Calculated properties

We ran MACE-MPA-0 (machine-learned potential) on CoTlSi in P21/m (remark: without LO-TO splitting) and found that its highest phonon wavenumber at q = 0 (without LO–TO splitting) is 325 cm-1.